Simulation summary

Pa3Al [I4/mmm] by the bands' velocities (r²SCAN, with PBEsol's spin-orbit correction) -> plasma energy in r2SCAN 4.09 eV
K3SiTe3 [C2/m] by r²SCAN's bands fitted to HSE06's (with spin-orbit coupling) -> band gap of the bands used, in HSE06 with spin-orbit coupling 2.54 eV
Sc7P3 [P63mc] by r²SCAN+rVV10 (remark: the magnetic order is undecided) -> net moment 0.1 μB/atom
Al4Ba7Ge9 [Fmm2] by DFT (r2SCAN) -> net moment 0.0 μB/atom